First-principles data

When the (110) B1 SrS surface (4.2 Å thin film) is calculated with rVV10 (remark: doubtful: it includes the strain energy of another functional's geometry), the E_surf is 0.86 J/m2. When a sheet of monoclinic I6 In1 Lu1 in C2, no. 5 (2 monolayers) is calculated with mBEEF, the EA is 4.73 eV. We ran hybrid DFT (HSE06) on tetragonal Ag1 Ni1 Ti4 in P4/mmm, no. 123 and found that its mean atomic volume is 15.8 Å³/atom. When the (010) monoclinic Al2 Au5 Zn2 surface in C2/m, no. 12 (8.7 Å thin film) is calculated with GAM, the average DOS within approximately ±0.2 eV of the Fermi level is 0.338 states/eV per atom. When CdSn3Te4 in P4/mmm is calculated with DFT-PBEsol, the bulk modulus K is 49 GPa. When Mg3CdHf4Pt6 in Pm is calculated with DFT (r2SCAN), the formation energy is -0.91 eV per atom. We ran r²SCAN+D3(BJ) on a neutral H vacancy (site 2 of 2) in BaH4O2Br2 in C2/c (36-atom cell, from the pure elements) and found that its defect formation energy is 2.73 eV. When substitutional iridium on the lead site (Ir_{Pb}) in B1 PbS (25% Ir substitution) is calculated with DFT (LDA), the computed electronic gap between occupied and empty levels is 0.000 eV. We ran DFT-PBEsol on tetragonal ordered AlAs0.8P0.2 in I-4, no. 82 and found that its mean atomic volume is 22.4 Å³/atom. We ran optB86b-vdW on tetragonal Ir1 O2 in P4_2/mnm, no. 136 and found that its average DOS within approximately ±0.4 eV of the Fermi level is 0.473 states/eV per atom. We ran r²SCAN+SOC on Sn substituting for Al in Ag7Al in Fm-3m (1 in 4) and found that its average DOS within approximately ±0.4 eV of the Fermi level is 0.233 states/eV per atom. We ran hybrid DFT (HSE06) on orthorhombic Nb1 Ni1 Pt1 in Pmmn, no. 59 and found that its computed E_gap is 0.00 eV.